First-principles data

Q: What does r2SCAN+rVV10 give for AgZnAlTe3 (Cm)?
A: The total magnetic moment per atom is 0.0 μB/atom.

Q: What does r2SCAN meta-GGA give for the MgHf2O5 (001) surface (Cmcm)?
A: The surface formation energy is 1.2 J m⁻².

Q: What does HSE06 hybrid DFT give for Na3Sr2CaIn3O9 (C2)?
A: The calculated band-gap energy (incl. SOC) is 3.98 eV.

Q: What does r2SCAN meta-GGA give for the (112) surface of ScNi3 (P-4m2)?
A: The surface formation energy is 2.1 J m⁻².